## orthorhombic Sr3Zn3In2 in Cmcm, orthorhombic
r²SCAN results
Bader volume averaged over Sr sites: 22.1 Å^3
Bader volume averaged over Zn sites: 29.6 Å^3
Bader volume averaged over In sites: 33.9 Å^3

## monoclinic C19H17ClO in P21, monoclinic
r2SCAN+rVV10 results
Bader volume averaged over C sites: 10.9 Å^3
Bader volume averaged over H sites: 6.7 Å^3
Bader volume averaged over O sites: 14.8 Å^3
Bader volume averaged over Cl sites: 32.1 Å^3

## orthorhombic Gd3NbO4S3 in Pna21, orthorhombic
r²SCAN results
Bader volume averaged over Gd sites: 14.9 Å^3
Bader volume averaged over Nb sites: 10.3 Å^3
Bader volume averaged over O sites: 12.5 Å^3
Bader volume averaged over S sites: 24.9 Å^3

## cubic MgRhCu4 in F-43m, cubic
r²SCAN results
Bader volume averaged over Mg sites: 5.5 Å^3
Bader volume averaged over Rh sites: 20.0 Å^3
Bader volume averaged over Cu sites: 12.9 Å^3

## tetragonal V2WRu in P4/mmm, tetragonal
r²SCAN results
Bader volume averaged over V sites: 9.7 Å^3
Bader volume averaged over W sites: 17.9 Å^3
Bader volume averaged over Ru sites: 18.2 Å^3

## orthorhombic K3AlBr6 in Cmc21, orthorhombic
r2SCAN+rVV10 results
Bader volume averaged over K sites: 22.2 Å^3
Bader volume averaged over Al sites: 5.4 Å^3
Bader volume averaged over Br sites: 45.5 Å^3

## orthorhombic Li2Sr2Ge3 in Cmcm, orthorhombic
r²SCAN results
Bader volume averaged over Li sites: 4.0 Å^3
Bader volume averaged over Sr sites: 20.6 Å^3
Bader volume averaged over Ge sites: 38.2 Å^3

## triclinic Pd(PO4)(OH) in P-1, triclinic
r²SCAN results
Bader volume averaged over Pd sites: 10.8 Å^3
Bader volume averaged over H sites: 1.5 Å^3
Bader volume averaged over P sites: 2.8 Å^3
Bader volume averaged over O sites: 13.7 Å^3

## Zr3SiC2 in P63/mmc
r²SCAN results
Bader volume averaged over Zr sites: 12.7 Å^3
Bader volume averaged over Si sites: 24.0 Å^3
Bader volume averaged over C sites: 14.7 Å^3

## orthorhombic Sr2Pd6PTe in Pmmn, orthorhombic
r²SCAN results
Bader volume averaged over Sr sites: 18.9 Å^3
Bader volume averaged over Pd sites: 21.7 Å^3
Bader volume averaged over P sites: 14.9 Å^3
Bader volume averaged over Te sites: 26.8 Å^3

## CoIn2TeO8 in Cmmm
r2SCAN+U results
Bader volume averaged over Co sites: 7.8 Å^3
Bader volume averaged over In sites: 11.1 Å^3
Bader volume averaged over Te sites: 8.7 Å^3
Bader volume averaged over O sites: 12.7 Å^3

## trigonal HfZrCS in P-3m1, trigonal
r²SCAN results
Bader volume averaged over Hf sites: 12.3 Å^3
Bader volume averaged over Zr sites: 12.7 Å^3
Bader volume averaged over C sites: 14.7 Å^3
Bader volume averaged over S sites: 21.1 Å^3

## orthorhombic Sr2Cu5Al5 in Pmmm, orthorhombic
r²SCAN results
Bader volume averaged over Sr sites: 17.8 Å^3
Bader volume averaged over Cu sites: 19.4 Å^3
Bader volume averaged over Al sites: 15.5 Å^3

## rhombohedral TiSnS2 in R-3m, rhombohedral
r²SCAN results
Bader volume averaged over Ti sites: 8.9 Å^3
Bader volume averaged over Sn sites: 28.4 Å^3
Bader volume averaged over S sites: 23.8 Å^3

## Cs2BaCd2O4 in C2/m
r²SCAN results
Bader volume averaged over Cs sites: 36.0 Å^3
Bader volume averaged over Ba sites: 24.2 Å^3
Bader volume averaged over Cd sites: 20.3 Å^3
Bader volume averaged over O sites: 16.6 Å^3

## Sr3Cr2O8 in P-1
r2SCAN+U results
Bader volume averaged over Sr sites: 16.3 Å^3
Bader volume averaged over Cr sites: 7.4 Å^3
Bader volume averaged over O sites: 14.6 Å^3